HSE06 hybrid DFT predicts that the sodium silver gold sulfide NaAg2AuS2 (C2/m, monoclinic) has a calculated band gap of 2.52 eV.